Within r2SCAN+rVV10 shifted to the HSE06 gap, C10H13NO5 (space group P-1) is found to have an E_onset (direct absorption, α = 1/μm) of 3.49 eV, a theoretical offset of the absorption onset above the band gap of 0.10 eV, an E_onset (direct absorption, α = 10/μm) of 3.68 eV, a direct-transition absorption coefficient α(589 nm) of 0.00 per μm and a maximum theoretical PV efficiency for a 0.5-micrometer-thick absorber (direct absorption only) of 1.2 %.

BaNpCl6 (space group R-3) was studied in r2SCAN+rVV10, where its electron effective mass equals 31.00 m₀.

Ti2FeRhSb2 (space group R3m) was studied in r²SCAN, where its per-atom electron population of the occupied Ti(3d) states equals 2.9, its Ti 3d-band center vs. E_F (occupied states) equals -1.76 eV, its per-atom electron population of the occupied Fe(3d) states equals 6.9, its Fe 3d-band center vs. E_F (occupied states) equals -2.14 eV, its per-atom electron population of the occupied Rh(4d) states equals 8.5 and its Rh 4d-band center vs. E_F (occupied states) equals -3.03 eV.

Within r²SCAN, Ti4CoCu (space group P4/mmm) is found to have a net magnetization of 0.084 T and a degree of spin polarisation at the Fermi energy of 7 %.